First-principles data

At the PBEsol ΔSCF on r2SCAN+rVV10 geometries level, a surface Zn atom (bonded to 3 O, and to N of the adsorbate; 1.1 Å below the adsorbate-free surface's top heavy atom) beside the adsorbed product of the step O-H* + In(NMe2)3 → O-In(NMe2)2* + HNMe2 on hydroxylated wurtzite ZnO(0001), with 5.6 bridging OH per nm² (coverage 0.92 per nm²) (remark: its lab check passed, but had no case like this; the slab has an unscreened polarization field; the slab's own field lowers the top's lines by roughly 0.2 eV against the substrate's; the product may have lower forms; less sure, as electrons probably drifted into a level that the hole pulls down) shows a Zn 2p3/2 relative binding energy (substrate line set to zero) of 0.15 eV.

At the r2SCAN ΔSCF on r2SCAN+rVV10 geometries level, a surface Zn atom (bonded to 3 S, and to O of the adsorbate; 0.3 Å below the adsorbate-free surface's top heavy atom) beside intact adsorbed acetylacetone (enol) on bare zinc-blende ZnS(110) (adsorbate coverage of 0.82 per nm²) (remark: its lab check passed, but had no case like this) shows a Zn 2p3/2 relative binding energy (substrate line set to zero) of -0.07 eV, a Zn 2p3/2 core-level shift excluding final-state screening, relative to the same line of the substrate of -0.36 eV and a Zn 2p3/2 final-state shift vs. the substrate line of 0.29 eV.

According to RPBE ΔSCF on r2SCAN+rVV10 geometries, a Zn atom (bonded to 2 C, and to 2 Cu of the surface) of intact adsorbed ZnEt2 on bare Cu(111) (coverage 0.67 per nm²) (remark: not checked against measurements; at best metastable, as a reacted form is lower) has a work-function-corrected Zn 2p3/2 core-level shift relative to Zn bonded to 2 C in gaseous ZnEt2 (adsorbate-free surface Φ added) of -2.49 eV.

According to PBEsol ΔSCF on r2SCAN+rVV10 geometries, a Zn atom (in C2H5Zn; bonded to C, and to 2 C and 2 Si of the surface) of reacted ZnEt2 (split into C2H5Zn (on C and Si) and C2H5 (on Si)) on bare (11-20) face of 4H-SiC (adsorbate coverage of 0.93 per nm²) (remark: not checked against measurements; other products may be lower) has a Zn 2p3/2 CLS relative to Zn with 2 C neighbors in gaseous Zn(C2H5)2 of -0.79 eV.

According to PBEsol ΔSCF on r2SCAN+rVV10 geometries, a surface Zn atom (bonded to 3 O, and to C of the adsorbate; 0.7 Å below the adsorbate-free surface's top heavy atom) beside intact adsorbed Pt(MeCp)Me3 on amorphous InGaZnO4 with 6.9 OH per nm² (coverage 0.86 per nm²) (remark: its lab check passed, but had no case like this; one small patch, and a learned potential made the glass; the surface is metastable, as it has a lower form; partly dissociated, with a bond stretched by over 18%; a bond of the surface opens) has a Zn 2p3/2 relative binding energy (substrate line set to zero) of 0.50 eV.

According to HSE06 ΔSCF on r2SCAN+rVV10 geometries, a Zn atom (in C2H5Zn; bonded to C, and to Ge of the surface) of the adsorbed product of the step Ge-H* + ZnEt2 → Ge-ZnEt* + C2H6 on Ge(100)-(2×1), with one H on each dimer atom (coverage 0.78 per nm²) (remark: not checked against measurements; the product may have lower forms) has a Zn 2p3/2 CLS relative to Zn with 2 C neighbors in gaseous Zn(C2H5)2 of -1.31 eV.

At the PBEsol ΔSCF on r2SCAN+rVV10 geometries level, a Zn atom (bonded to 2 C, and to N of the surface) of intact adsorbed ZnEt2 on β-Si3N4 (10-10) facet functionalized with NH2 at 4.5/nm² and NH at 4.5/nm² (adsorbate coverage of 0.76 per nm²) (remark: not checked against measurements) shows a Zn 2p3/2 CLS relative to Zn with 2 C neighbors in gaseous Zn(C2H5)2 of -2.78 eV.